Computed values

Cs2NaWF6 [Fm-3m], neutral Na interstitial, 30-atom cell by r2SCAN-L (remark: doubtful: the average over energy may be far from the value at the Fermi level itself, and can even change the other way) -> electronic DOS in a window of about ±0.4 eV centered on the Fermi energy 0.762 states/eV per atom
Ga2TeS [P-3m1], sheet, 1 layer by HSE06+D3 -> calculated band gap 1.72 eV
TaHfSSe3 [P3m1], Br substitutional on S (Br_{S}), on 1 of 4 sublattice sites by HSE06+D3(BJ) (remark: doubtful: the average over energy may be far from the value at the Fermi level itself, and can even change the other way) -> electronic DOS in a window of about ±0.4 eV centered on the Fermi energy 0.246 states/eV per atom
BaCaAu2As2 [P-3m1], neutral Ba interstitial, 24-atom cell, from the pure elements by vdW-DF3-opt1 (remark: doubtful: it includes the strain energy of another functional's geometry) -> defect formation energy 1.87 eV
SrGeF [R-3m], (11-20) surface, 4.1 Å film by WC -> ionization potential 3.02 eV
NbSe2 [P63/mmc], Al substitutional on Nb (Al_{Nb}) (site 1 of 2), on 1 of 12 sublattice sites by r2SCAN+rVV10+SOC (remark: doubtful: it includes the strain energy of another functional's geometry) -> energy of substitution 1.18 eV
(010) ZnFe5 surface [Cmmm], d_slab = 5.9 Å by DFT-PBEsol -> electron work function 5.01 eV
InGa3As3Sb [Pm] by M06-SX (remark: doubtful) -> calculated occupied-unoccupied gap 0.164 eV